Simulation summary

AlCu (11-20) surface in R-3m, 8.3 Å film
functional: vdW-DF
surface energy per unit area: 1.06 J/m2

MgC2 in I4/mmm
functional: PET-OMAD-S (machine-learned potential)
volume: 12.0 Å³ per atom